Formula, Case, Theory, Remark, Result
fragmentation of gaseous BCl(AsH₃)⁺ to B(AsH₃)⁺ and a neutral Cl atom, -, ωB97M-V//ωB97X-D3(BJ), not checked against measurements, dissociation energy at 0 K 4.42 eV
a free-standing (011) film of 8 cation layers cut from monoclinic (P21/c) HfO2, with 5 H2O taken up on each face per 37 Å² cell, LDA on r²SCAN+rVV10 geometries, the same calculation in r2SCAN+rVV10 missed its lab check, "surface energy (mean of both faces, relative to the crystal and free H2O at 0 K) -1.4 J/m²; energy change from the bare film (per H2O taken up, negative if favorable) -1.510 eV"